DFT results

crystal & symmetry & case & functional & result \\
\hline
CuNi$_2$Sc$_2$ & C2/c, #15 & - & DFT-r2SCAN & unscreened free-carrier plasma energy ħω_p 3.09 eV; lowest principal unscreened plasma frequency 2.18 eV; energy of the lowest plasmon mode 13.16 eV; plasmonic figure of merit −ε′/ε″ at 633 nm 0.11; solar energy absorption of an opaque layer 40 %; luminous transmittance T$_{lum}$ for a 10 nm thin film 23 % \\
ScY$_3$Na$_4$O$_8$ & R$\bar{3}$m, #166 & - & r2SCAN + spin-orbit coupling & energy separation of the spin-split valence bands 0.00 meV; linear spin-splitting coefficient for holes 0.00 eV Å; conduction band spin-splitting energy 0.00 meV; conduction-band spin-splitting coefficient α 0.00 eV Å \\
Zn$_2$Au$_3$Ca$_3$ & Cmcm, #63 & - & DFT-r2SCAN & interband ε$_2$ at 0.5 eV 93; interband ε$_2$ at 0.75 eV 51; interband ε$_2$ at 1 eV 37; interband ε$_2$ at 1.25 eV 27; interband ε$_2$ at 1.5 eV 25; interband ε$_2$ at 2 eV 12 \\
Pt$_4$Co$_5$ & I4/mmm, #139 & - & DFT-r2SCAN & lightness in the CIE L*a*b* color space 85; color coordinate a* 0.00; b* 1; CIE 1976 a,b chroma 1 \\
Y3RhPt2GaSn2 & Amm2 & 119Sn Mössbauer spectrum & DFT-r2SCAN & Sn isomer shift relative to CaSnO$_3$ or SnO$_2$ 1.70 mm/s; QS(Sn) 0.39 mm/s; electric field gradient V$_{zz}$ at Sn -4.67 ×10²¹ V/m²; electric field gradient asymmetry η at the tin nucleus 0.07 \\
Y$_{13}$Lu$_3$O$_{24}$ & P1, #1 & - & DFT-r2SCAN & modulus of rigidity 67.5 GPa; Young's modulus (Y) 176 GPa; Poisson's coefficient ν 0.31; density ρ 5.82 g cm⁻³; hydrostatic bulk modulus 151 GPa; universal elastic anisotropy index 0.10 \\
MgLa$_2$Ge$_6$ & C2/m, #12 & - & DFT-r2SCAN & Ge–Ge nearest-neighbor distance 2.48 Å; nearest-neighbour Mg–Ge distance 2.66 Å; nearest-neighbour La–Ge distance 3.21 Å \\
Al$_5$PtHf & P4/mmm, #123 & - & DFT-r2SCAN & orbital-resolved DOS at E$_F$ for Hf 5d (eV⁻¹ per Hf atom) 0.65; orbital-resolved DOS at E$_F$ for Pt 5d (eV⁻¹ per Pt atom) 0.12; orbital-resolved DOS at E$_F$ for Al 3p (eV⁻¹ per Al atom) 0.19 \\
Np$_2$UCs$_3$Se$_6$ & C2/m, #12 & - & r2SCAN+rVV10 & electron density-of-states effective mass 0.57 m_e; effective density of states for electrons at T = 300 K 1.1e+19 cm⁻³; spacing of the two lowest conduction bands in the spin channel of the CBM 0.27 eV; spin splitting between the conduction band edges 0.39 eV; m$_h$* 3.3 m_e; hole DOS mass m$_{dh}$ 5.0 m_e \\
C$_3$H$_9$Cl$_4$SSb & C2/c, #15 & - & r2SCAN+rVV10 shifted to the HSE06 gap & n$_∞$ 1.88; high-frequency dielectric constant ε$_∞$ 3.55; optical constant n at 589 nm 1.95; static electronic birefringence 0.093; optical anisotropy Δn (589 nm) 0.130; V-number 16 \\
Ni$_7$MgP$_2$ & I4/mmm, #139 & - & DFT-r2SCAN & atomic volume 11.7 Å3/atom \\
Rb6AuBr2Cl3 & C2/m & - & r2SCAN+rVV10 & 4p orbital population per Rb atom (occupied states) 6.0; occupied Rb 4p band centre relative to the VBM -9.73 eV; 5d orbital population per Au atom (occupied states) 10; occupied Au 5d band centre relative to the VBM -1.06 eV; 4p orbital population per Br atom (occupied states) 5.8; occupied Br 4p band centre relative to the VBM -1.40 eV \\